Computed values

transition-state theory on optB88-vdW//r2SCAN+rVV10 run on bare TiN(100), reaction [C2H3O2]* + RuCpEt(CO)2 → [C2H3O2]Ru(C5H5)Et(CO)* + CO (RuCpEt(CO)2 = dicarbonyl(cyclopentadienyl)(ethyl)ruthenium) at a full inhibitor layer of acetic acid (bound by AcOH → C2H3O2* + ½ H2; 5.6 per nm²), less one molecule per cell,, 1.78 nm² cell, gas at 10 Pa (remark: not checked against measurements; from a constrained structure, not a true saddle; the final products' energy is unknown; with estimated vibrations) finished: log10 of the site-normalized net reaction rate in s⁻¹ at 150 °C, with competing channels neglected = -29.2, log10 of the site-normalized net reaction rate in s⁻¹ at 250 °C, with competing channels neglected = -23.0, log10 of the site-normalized net reaction rate in s⁻¹ at 350 °C, with competing channels neglected = -19.6
transition-state theory on optB88-vdW//r2SCAN+rVV10 run on methylated amorphous SiO2 (a model of SiOCH), with 2.8 Si-CH3 and 1.4 OH per nm², reaction O-H* + Ir(acac)3 → O-Ir(acac)2* + Hacac (Ir(acac)3 = tris(acetylacetonato)iridium) at a full inhibitor layer of (dimethylamino)trimethylsilane (bound by SiMe3(NMe2) + H* → SiC3H9* + C2H7N; 0.7 per nm²), 1.45 nm² cell, gas at 10 Pa (remark: not checked against measurements; crowded by its periodic images; one patch of a glass that a learned potential made; the slab may have a lower form; with estimated vibrations) finished: log10 of the site-normalized net reaction rate in s⁻¹ at 250 °C, with competing channels neglected = -18.2, log10 of the site-normalized net reaction rate in s⁻¹ at 350 °C, with competing channels neglected = -15.0
transition-state theory on optB88-vdW//r2SCAN+rVV10 run on bare Cu(110), reaction Ru(EtCp)2 → C14H17Ru* + H* (by C-H scission; Ru(EtCp)2 = bis(ethylcyclopentadienyl)ruthenium) at a full inhibitor layer of (dimethylamino)trimethylsilane (bound by SiMe3(NMe2) → SiC5H14N* + ½ H2; 1.9 per nm²), less one molecule per cell,, 1.08 nm² cell, gas at 10 Pa (remark: not checked against measurements; assumes that the H is carried off; with estimated vibrations) finished: log10 of the site-normalized net reaction rate in s⁻¹ at 150 °C, with competing channels neglected = -1.8, log10 of the site-normalized net reaction rate in s⁻¹ at 250 °C, with competing channels neglected = 0.9, log10 of the site-normalized net reaction rate in s⁻¹ at 350 °C, with competing channels neglected = 1.1
transition-state theory on r2SCAN+rVV10 run on pristine W(110), reaction [C4H9O3P]H* + MoF6 → [C4H9O3P]MoF5* + HF at a full inhibitor layer of butylphosphonic acid (bound by BuPO3H2 → PC4H10O3* + ½ H2; 5.4 per nm²), less one molecule per cell,, at a gas pressure of 10 Pa, in a 1.48 nm² simulation cell (remark: not checked against measurements; a higher saddle may lie on the way; an unconfirmed saddle; the reference layer relaxed to a lower form; with estimated vibrations) finished: log10 of the site-normalized net reaction rate in s⁻¹ at 250 °C, with competing channels neglected = 4.1, log10 of the site-normalized net reaction rate in s⁻¹ at 400 °C, with competing channels neglected = 4.1, log10 of the site-normalized net reaction rate in s⁻¹ at 550 °C, with competing channels neglected = 4.1
transition-state theory on ωB97M-V//r2SCAN+rVV10 run on non-crystalline Si3N4 with 4.3 surface NH2 and 4.3 surface NH per square nanometer, reaction C2H2N3* + H2O → triazole + OH* at a full inhibitor layer of 1,2,4-triazole (bound by triazole + NH2* → C2H2N3* + NH3; 3.4 per nm²), at a gas pressure of 10 Pa, in a 1.16 nm² simulation cell (remark: r2SCAN+rVV10 missed its lab check on layers' densities and losses; a higher saddle may lie on the way; a lower path may exist; its edge-sharing tetrahedra may be unusually reactive; one patch of a glass that a learned potential made; the loss may only thin the layer; the slab has a lower form) finished: log10 of the site-normalized net reaction rate in s⁻¹ at 150 °C, with competing channels neglected = -19.8, log10 of the site-normalized net reaction rate in s⁻¹ at 250 °C, with competing channels neglected = -16.1, log10 of the site-normalized net reaction rate in s⁻¹ at 350 °C, with competing channels neglected = -13.5, log10 of the site-normalized net reaction rate in s⁻¹ at 450 °C, with competing channels neglected = -11.6
transition-state theory on r2SCAN+rVV10 run on OH-terminated amorphous HfO2 (6.7 OH nm⁻²), reaction O-[C3H9Si]* + ZrCl4 → O-ZrCl3* + [C3H9Si]Cl at a full inhibitor layer of (dimethylamino)trimethylsilane (bound by SiMe3(NMe2) + H* → SiC3H9* + C2H7N; 2.5 per nm²), less one molecule per cell,, at a gas pressure of 10 Pa, in a 1.19 nm² simulation cell (remark: not checked against measurements; one patch of a glass that a learned potential made; with estimated vibrations) finished: log10 of the site-normalized net reaction rate in s⁻¹ at 150 °C, with competing channels neglected = -14.5, log10 of the site-normalized net reaction rate in s⁻¹ at 250 °C, with competing channels neglected = -9.2, log10 of the site-normalized net reaction rate in s⁻¹ at 350 °C, with competing channels neglected = -5.6
transition-state theory on r2SCAN+rVV10 run on hydroxylated h-La2O3(0001) with 10.0 OH nm⁻², reaction [C4H9S]* + MoO2Cl2 → Cl* + [C4H9S]MoO2Cl at a full inhibitor layer of butanethiol (bound by BuSH + OH* → C4H9S* + H2O; 5.8 per nm²), less one molecule per cell,, at a gas pressure of 10 Pa, in a 1.20 nm² simulation cell (remark: not checked against measurements; from a constrained structure, not a true saddle; other bonds change too; the products lie above the transition state; the slab has a lower form; the surface has many forms, and lower ones may exist; with estimated vibrations) finished: log10 of the site-normalized net reaction rate in s⁻¹ at 250 °C, with competing channels neglected = 2.2, log10 of the site-normalized net reaction rate in s⁻¹ at 400 °C, with competing channels neglected = 1.4, log10 of the site-normalized net reaction rate in s⁻¹ at 550 °C, with competing channels neglected = 1.0
transition-state theory on HSE06-D3(BJ)//r2SCAN+rVV10 run on amorphous MoO3 with 4.1 OH per nm² (a model of molybdenum's native oxide), reaction O-[C4H12NSi]* + MoO2Cl2 → O-MoOCl2(O[C4H12NSi])* at a full inhibitor layer of bis(dimethylamino)dimethylsilane (bound by SiMe2(NMe2)2 + H* → SiC4H12N* + C2H7N; 2.0 per nm²), 1.46 nm² cell, gas at 10 Pa (remark: not checked against measurements; one patch of a glass that a learned potential made; the product can fall back, so it assumes a further step that takes 1 s; with estimated vibrations) finished: log10 of the site-normalized net reaction rate in s⁻¹ at 250 °C, with competing channels neglected = -12.1, log10 of the site-normalized net reaction rate in s⁻¹ at 400 °C, with competing channels neglected = -10.8, log10 of the site-normalized net reaction rate in s⁻¹ at 550 °C, with competing channels neglected = -11.4
transition-state theory on r2SCAN+rVV10 run on pristine Ru(0001), reaction CCTBA → C12H9Co2O6* + H* (by C-H scission; CCTBA = dicobalt hexacarbonyl tert-butylacetylene) at a full inhibitor layer of aniline (bound by aniline → C6H6N* + ½ H2; 1.9 per nm²), at a gas pressure of 10 Pa, in a 1.57 nm² simulation cell (remark: not checked against measurements; from a constrained structure, not a true saddle; other bonds change too; the inhibitors move aside, over an unknown barrier; the top may be a constrained point on the way into the layer; with estimated vibrations) finished: log10 of the site-normalized net reaction rate in s⁻¹ at 150 °C, with competing channels neglected = 4.1, log10 of the site-normalized net reaction rate in s⁻¹ at 250 °C, with competing channels neglected = 4.0, log10 of the site-normalized net reaction rate in s⁻¹ at 350 °C, with competing channels neglected = 3.3
transition-state theory on r2SCAN+rVV10 run on OH-terminated amorphous Al2O3 (7.2 OH nm⁻²), reaction [C6H6N]* + WOCl4 → Cl* + [C6H6N]WOCl3 at a full inhibitor layer of aniline (bound by aniline + OH* → C6H6N* + H2O; 4.5 per nm²), at a gas pressure of 10 Pa, in a 1.11 nm² simulation cell (remark: not checked against measurements; from a constrained structure, not a true saddle; one patch of a glass that a learned potential made; the constraint may raise the top; the slab has a lower form; with estimated vibrations) finished: log10 of the site-normalized net reaction rate in s⁻¹ at 250 °C, with competing channels neglected = -16.9, log10 of the site-normalized net reaction rate in s⁻¹ at 400 °C, with competing channels neglected = -13.2, log10 of the site-normalized net reaction rate in s⁻¹ at 550 °C, with competing channels neglected = -10.8
transition-state theory on r2SCAN+rVV10 run on pristine Co(0001), reaction HfCl4 → HfCl3* + Cl* at a full inhibitor layer of butylphosphonic acid (bound by BuPO3H2 → PC4H10O3* + ½ H2; 5.4 per nm²), less one molecule per cell,, at a gas pressure of 10 Pa, in a 1.47 nm² simulation cell (remark: not checked against measurements; from a constrained structure, not a true saddle; the inhibitors move aside, over an unknown barrier; the product can fall back, so it assumes a further step that takes 1 s; the top may be a constrained point on the way into the layer; with estimated vibrations) finished: log10 of the site-normalized net reaction rate in s⁻¹ at 150 °C, with competing channels neglected = 1.7, log10 of the site-normalized net reaction rate in s⁻¹ at 250 °C, with competing channels neglected = -1.0, log10 of the site-normalized net reaction rate in s⁻¹ at 350 °C, with competing channels neglected = -2.8
transition-state theory on optB88-vdW//r2SCAN+rVV10 run on pristine Rh(111), reaction Hf(NMe2)4 → C8H23HfN4* + H* (by C-H scission; Hf(NMe2)4 = tetrakis(dimethylamido)hafnium) at a full inhibitor layer of (dimethylamino)trimethylsilane (bound by SiMe3(NMe2) → SiC5H14N* + ½ H2; 2.0 per nm²), at a gas pressure of 10 Pa, in a 0.99 nm² simulation cell (remark: not checked against measurements; assumes that the H is carried off; its electronic state is in doubt; r2SCAN+rVV10's magnetism here may be an artefact; with estimated vibrations) finished: log10 of the site-normalized net reaction rate in s⁻¹ at 150 °C, with competing channels neglected = -2.4, log10 of the site-normalized net reaction rate in s⁻¹ at 250 °C, with competing channels neglected = -3.2, log10 of the site-normalized net reaction rate in s⁻¹ at 350 °C, with competing channels neglected = -3.8
transition-state theory on HSE06-D3(BJ)//r2SCAN+rVV10 run on ZnO(0001) (wurtzite, hydroxylated, bridging OH 5.6/nm²), reaction [C4H9S]* + HfCl4 → Cl* + [C4H9S]HfCl3* at a full inhibitor layer of butanethiol (bound by BuSH + OH* → C4H9S* + H2O; 5.5 per nm²), at a gas pressure of 10 Pa, in a 1.44 nm² simulation cell (remark: not checked against measurements; from a constrained structure, not a true saddle; in the adsorbed product the ligand only bridges to the surface; other bonds change too; the polar slab has an unscreened field; the product can fall back, so it assumes a further step that takes 1 s; the top may be a constrained point on the way into the layer; the top of the way in, as none of the reaction's own was located; with estimated vibrations) finished: log10 of the site-normalized net reaction rate in s⁻¹ at 150 °C, with competing channels neglected = -22.5, log10 of the site-normalized net reaction rate in s⁻¹ at 250 °C, with competing channels neglected = -18.4, log10 of the site-normalized net reaction rate in s⁻¹ at 350 °C, with competing channels neglected = -16.3
transition-state theory on HSE06-D3(BJ)//r2SCAN+rVV10 run on Ge(100)-(2×1):H with one H per dimer atom, reaction Mo(CO)6 → Mo(CO)5* + CO, at a gas pressure of 10 Pa, in a 1.28 nm² simulation cell (remark: r2SCAN+rVV10 missed its lab check on sticking probabilities) finished: log10 of the site-normalized net reaction rate in s⁻¹ at 150 °C, with competing channels neglected = -8.5, log10 of the site-normalized net reaction rate in s⁻¹ at 250 °C, with competing channels neglected = -6.7, log10 of the site-normalized net reaction rate in s⁻¹ at 350 °C, with competing channels neglected = -5.5, log10 of the site-normalized net reaction rate in s⁻¹ at 450 °C, with competing channels neglected = -4.6
transition-state theory on rev-vdW-DF2//r2SCAN+rVV10 run on amorphous WO3 with 4.1 OH per nm² (a model of tungsten's native oxide), reaction MoCl5 → MoCl4* + Cl* at a full inhibitor layer of trimethoxy(propyl)silane (bound by Si(nPr)(OMe)3 + H* → SiC5H13O2* + CH4O; 2.0 per nm²), less one molecule per cell,, 1.46 nm² cell, gas at 10 Pa (remark: not checked against measurements; a higher saddle may lie on the way; in the adsorbed product the ligand only bridges to the surface; no saddle was found; one patch of a glass that a learned potential made; the product can fall back, so it assumes a further step that takes 1 s; the products lie above the transition state; with estimated vibrations) finished: log10 of the site-normalized net reaction rate in s⁻¹ at 250 °C, with competing channels neglected = -8.2, log10 of the site-normalized net reaction rate in s⁻¹ at 400 °C, with competing channels neglected = -9.4, log10 of the site-normalized net reaction rate in s⁻¹ at 550 °C, with competing channels neglected = -10.1
transition-state theory on optB88-vdW//r2SCAN+rVV10 run on clean C54-TiSi2(001) surface, reaction C4H7O* → C3H7* + CO* at a full inhibitor layer of butanal (bound by butanal → C4H7O* + H*; 3.8 per nm²), slab cell with a surface area of 1.57 nm² (remark: r2SCAN+rVV10 missed its lab check on layers' densities and losses; the product can fall back, so it assumes a further step that takes 1 s; the products may lie far above their lowest places; the slab has a lower form; with estimated vibrations) finished: log10 of the site-normalized net reaction rate in s⁻¹ at 150 °C, with competing channels neglected = -13.0, log10 of the site-normalized net reaction rate in s⁻¹ at 250 °C, with competing channels neglected = -10.5, log10 of the site-normalized net reaction rate in s⁻¹ at 350 °C, with competing channels neglected = -8.8, log10 of the site-normalized net reaction rate in s⁻¹ at 450 °C, with competing channels neglected = -7.6